[DFT-r2SCAN] TaN (space group P-62m), dilute Ba_Ta (remark: with a chemical potential of -1.69 eV for the replaced atom): solution energy relative to the elemental solute = 3.81 eV